Calculated properties

rock salt AlN with Mg on 16.7% of the cation sites and Sn on 16.7% of the cation sites, stress-free, one quasi-random Al32Mg8Sn8N48 cell / r2SCAN+rVV10 / effective coordination number of aluminum: 5.8 / average bond length of Al: 2.055 angstrom / effective coordination number of tin: 5.9 / average bond length of Sn: 2.137 angstrom / effective coordination number of magnesium: 5.8 / average bond length of Mg: 2.149 angstrom